DFT results

Task: estimate the HSE06 hybrid DFT result for the CrSbSe3 (101) surface (Pnma) (Sb termination above a half layer of Se and Se, from the bulk band edges).
Answer: IP 4.38 eV